Formula  System  Theory  Remark  Result
conversion of surface-bound CH3CH2OH to surface-bound CH2CH2OH and one H adatom on Rh(111) with acac preadsorbed at an areal density of 1.9 nm⁻²  1.57 nm² cell, acac: acetylacetonate  RPBE//rev-vdW-DF2  any barrier to entering the layer is left out  transition-state energy referenced to the vapor-phase reactant 1.29 eV
reaction Ru(tmm)(CO)3* → Ru(tmm)(CO)2* + CO* on Ru(10-15) precovered with 11.8 H per nm²  1.69 nm² cell, tmm: trimethylenemethane  RPBE//rev-vdW-DF2  the top lies below the separated reactants or products  transition-state energy referenced to the vapor-phase reactant -0.39 eV
reaction MoH2(EtCp)2* → MoH(EtCp)2* + H* on Mo(110) precovered with 9.1 H per nm²  1.75 nm² cell  RPBE//rev-vdW-DF2  -  transition-state energy referenced to the vapor-phase reactant -1.40 eV; transition-state energy relative to that on the clean surface, both referenced to the gas phase 0.56 eV
dissociation of adsorbed NH3 into NH2* and H* on Ir(111) bearing 1.9 hexafluoroacetylacetonate per nm²  1.61 nm² cell, hfac: hexafluoroacetylacetonate  rev-vdW-DF2  this method missed its lab check on clean surfaces' barriers; any barrier to entering the layer is left out  transition-state energy referenced to the vapor-phase reactant 0.09 eV
reaction O2* → 2 O* on Si-terminated Mo3Si(110) precovered with 17.0 O per nm²  1.35 nm² cell  rev-vdW-DF2  this method missed its lab check on clean surfaces' barriers; the layer has a lower arrangement that the search missed; the surface itself rearranges; counts from the reactant's rearranged layer; the search may have missed a lower arrangement of the layer; may include a further rebuilding of the surface; any barrier to entering the layer is left out  transition-state energy referenced to the vapor-phase reactant -2.51 eV
the reaction SiCl4* → SiCl3* + Cl* on Si-terminated tetragonal MoSi2(112) precovered with 16.9 Si per nm²  1.24 nm² cell  optB88-vdW//rev-vdW-DF2  the same calculation in rev-vdW-DF2 missed its lab check on clean surfaces' barriers; the layer has a lower arrangement that the search missed; the surface itself rearranges; counts from the reactant's rearranged layer; DFT didn't follow the whole path  transition-state energy referenced to the vapor-phase reactant -0.17 eV; transition-state energy relative to that on the clean surface, both referenced to the gas phase -0.52 eV
Co(CH2CHCH2)(CO)3* dissociation to Co(CH2CHCH)(CO)3* and H* on the Co/Si-terminated CoSi(100) surface at a preadsorbed Co coverage of 20.5 nm⁻²  1.56 nm² cell  r2SCAN+rVV10//rev-vdW-DF2  the same calculation in rev-vdW-DF2 missed its lab check on clean surfaces' barriers; the energy of spin polarization is rev-vdW-DF2's; DFT didn't follow the whole path; the slab's lower magnetic state isn't used  transition-state energy referenced to the vapor-phase reactant -4.25 eV
reaction Sc(N(CH3)2)3* → Sc(N(CH3)2)2* + N(CH3)2* on Al/Sc-terminated Al3Sc(111) precovered with 3.4 N(CH3)2 per nm²  2.03 nm² cell  r2SCAN+rVV10//rev-vdW-DF2  the same calculation in rev-vdW-DF2 missed its lab check on clean surfaces' barriers; the layer rearranges into a higher form than its reference, and a lower one may exist  transition-state energy referenced to the vapor-phase reactant -0.20 eV; transition-state energy relative to that on the clean surface, both referenced to the gas phase 1.99 eV
the reaction AlH3(N(CH3)3)* → AlH3* + N(CH3)3* on Al/Ni-terminated NiAl(110) precovered with 3.0 Me-amd per nm²  1.64 nm² cell, Me-amd: N,N'-dimethylacetamidinate  RPBE//rev-vdW-DF2  getting through the layer probably has a higher barrier  transition-state energy referenced to the vapor-phase reactant 2.81 eV
decomposition of Al(CH3)2Cl* to Al(CH3)Cl* + CH3* on hfac-covered Al-terminated θ-CuAl2(001) at 2.2 hfac/nm²  1.83 nm² cell, hfac: hexafluoroacetylacetonate  rev-vdW-DF2  this method missed its lab check on clean surfaces' barriers; the layer has a lower arrangement that the search missed; counts from the reactant's rearranged layer; the top may be too high, as its layer is in a higher form than the reactant's; the search may have missed a lower arrangement of the layer  transition-state energy referenced to the vapor-phase reactant -0.33 eV
the reaction SiH(CH3)3* → Si(CH3)3* + H* on Pt(111)  -  RPBE//rev-vdW-DF2  the path may rise further; it probably has a faster way to split; only an estimate, as no saddle converged  transition-state energy referenced to the vapor-phase reactant 1.01 eV
decomposition of NH3* to NH2* + H* over Al/Co-terminated CoAl(110) in the presence of preadsorbed atomic iodine (3.3 atoms/nm²)  0.91 nm² cell  optB88-vdW//rev-vdW-DF2  the same calculation in rev-vdW-DF2 missed its lab check on clean surfaces' barriers; any barrier to entering the layer is left out  transition-state energy referenced to the vapor-phase reactant -0.12 eV
the reaction SiI3OC(CH3)(CHC(CH3)(O))* → acac* + SiI3* on Ni/Si-terminated NiSi(010) (axes b < a < c)  acac: acetylacetonate  RPBE//rev-vdW-DF2  it probably has a faster way to split; may include a sideways shift of the top layer, which this method favours; only an estimate, as no saddle converged; the top lies below the separated reactants or products  transition-state energy referenced to the vapor-phase reactant -0.41 eV
the reaction O2* → 2 O* on Si-terminated tetragonal WSi2(112) precovered with 12.9 O per nm²  1.24 nm² cell  r2SCAN+rVV10//rev-vdW-DF2  the same calculation in rev-vdW-DF2 missed its lab check on clean surfaces' barriers; the surface itself rearranges; the layer rearranges into a higher form than its reference, and a lower one may exist; may include a further rebuilding of the surface; any barrier to entering the layer is left out  transition-state energy referenced to the vapor-phase reactant -2.29 eV
the reaction Ti(CH3CH(CH3)O)4* → Ti(CH3CH(CH3)O)3(CH3C(CH3)O)* + H* on Si-terminated C54-TiSi2(111) precovered with 8.8 Si per nm²  1.82 nm² cell  RPBE//rev-vdW-DF2  the barrier may be too high, as the path starts above the reactants' lowest state; the search may have missed a lower arrangement of the layer  transition-state energy referenced to the vapor-phase reactant 1.89 eV
reaction TiCpCl3* → Ti(cyclo[CCHCHCHCH])Cl3* + H* on Al-terminated γ-TiAl(110) precovered with 7.3 Cl per nm²  1.37 nm² cell  r2SCAN+rVV10//rev-vdW-DF2  the same calculation in rev-vdW-DF2 missed its lab check on clean surfaces' barriers; the surface itself rearranges; the energy of spin polarization is rev-vdW-DF2's; counts from the reactant's rearranged layer; the top may be too high, as its layer is in a higher form than the reactant's; the search may have missed a lower arrangement of the layer; may include a further rebuilding of the surface; the layer is metastable; any barrier to entering the layer is left out; the slab's lower magnetic state isn't used  transition-state energy referenced to the vapor-phase reactant 0.17 eV
the reaction RuCp2* → Ru(cyclo[CCHCHCHCH])(Cp)* + H* on Al-terminated RuAl(100) precovered with 14.9 Al per nm²  1.61 nm² cell  rev-vdW-DF2  this method missed its lab check on clean surfaces' barriers; the layer is metastable; DFT didn't follow the whole path  transition-state energy referenced to the vapor-phase reactant 0.34 eV
AlI3* dissociation into AlI2* and I* on Al-terminated Al3Ti(110) with 15.0 preadsorbed F atoms per nm²  1.4 nm² cell  rev-vdW-DF2  this method missed its lab check on clean surfaces' barriers; the layer has a lower arrangement that the search missed; the surface itself rearranges; the layer rearranges into a higher form than its reference, and a lower one may exist; may include a further rebuilding of the surface; any barrier to entering the layer is left out; only an estimate, as no saddle converged  transition-state energy referenced to the vapor-phase reactant 0.16 eV